Calculated properties

crystal & symmetry & system & functional & remark & surface energy [J/m²] \\
\hline
HfMoAs & P-62m, hexagonal & (10-10) slab, 12.2 Å slab & DFT-HSE06 & doubtful: it includes the strain energy of another functional's geometry & 2.22 \\
CoIn & P6/mmm, hexagonal & (10-10) slab, 10.4 Å slab & r2SCAN+rVV10 & doubtful: it includes the strain energy of another functional's geometry & 1.51 \\
Ge9C & Imm2 & (100) surface, 3.8 Å film & PET-MAD-S 1.6 (machine-learned potential) & - & 0.88 \\
Ca4AuAgN2 & Amm2, orthorhombic & (010) slab, 8.8 Å slab & DFT-PBEsol & - & 1.14 \\
La4In2O & I4/mmm, tetragonal & (100) slab, 7.3 Å slab & HSE03 & doubtful: it includes the strain energy of another functional's geometry & 0.88 \\
V4AuSiC2 & P-6m2 & (11-20) surface, 5.8 Å film & rMS-RPBEl & doubtful: it includes the strain energy of another functional's geometry & 2.59 \\
delafossite cuprous aluminate & R-3m, rhombohedral & (11-20) slab, 8.5 Å slab & DFT-PBEsol & - & 1.47 \\
Y2HfP3 & I4/mmm, tetragonal & (001) slab, 16.3 Å slab & DFT-HSE06 & doubtful: it includes the strain energy of another functional's geometry & 0.79 \\
YNiGa2 & Cmcm, orthorhombic & (001) slab, 9.9 Å slab & SOGGA & doubtful: it includes the strain energy of another functional's geometry & 1.80 \\
IrNiSn4 & P4/mmm & (101) surface, 7.2 Å film & r2SCAN+rVV10 & - & 0.92 \\
IrIn3 & Pnma, orthorhombic & (010) slab, 8.3 Å slab & DFT-r2SCAN & doubtful: it includes the strain energy of another functional's geometry & 0.90 \\
FrKI2 & R-3m & (11-20) surface, 13.0 Å film & PET-MAD-S 1.6 (machine-learned potential) & - & 0.18 \\